DFT results

We ran DFT (PBEsol) on In4PAs3 (R3m) (+1.5% biaxial strain in the (0001) plane) and found that its volume per atom is 28.1 Å³ per atom.
When an atomically thin sheet of As₂Te₃ is calculated with HSE06@PBE, the electron affinity χ is 4.07 eV.
When LiCaHfNbO6 (F-43m) is calculated with DFT (PBEsol) (remark: without LO-TO splitting), the maximum zone-center phonon frequency (no LO-TO splitting) is 933 cm-1.
We ran DFT (PBE) on NaW2O4 (Fd-3m) (remark: doubtful: the cells may be in different spin or electronic states, so their differences needn't come from the stated change) and found that its mean density of states in a window of roughly ±0.4 eV centred on EF is 0.677 states/eV per atom.
We ran DFT (PBEsol) on KLaTi2O6 (Amm2) and found that its volume per atom is 11.8 Å³ per atom.
We ran AM05 on tetragonal CuO (#131) and found that its min. optical phonon freq. at Γ (imag. as negative) is 165.2 cm-1.
When rhombohedral TaLi₂SbO₆ (#148) is calculated with vdW-DF-C09, the formation energy per atom is -2.33 eV atom⁻¹.
We ran DFT (PBE) on Sn5Ge (Cm) (+3.6% biaxial strain in the (010) plane) and found that its energy relative to the unstrained structure is 16.69 meV per atom and its ⟨σ∥⟩ (tension positive) is 1.991 GPa.
We ran DFT (PBEsol) on orthorhombic NbTaO₅ (#26) (uniaxial strain ∥ [100]: -1.5%) and found that its volume per atom is 12.2 Å³ per atom.
When trigonal Cu₂SSe (#156) (under 10 GPa pressure) is calculated with DFT (PBEsol), the volume per atom is 16.3 Å³ per atom.
When orthorhombic Ni₆FeMn (#65) is calculated with MACE-MPA-0 (machine-learned potential), the bulk modulus K is 200 GPa.
When orthorhombic MoW₃Se₈ (#44) (biaxial ε∥ = +1%, (001) plane) is calculated with GFN1-xTB (tight binding), the theoretical direct band gap is 1.518 eV.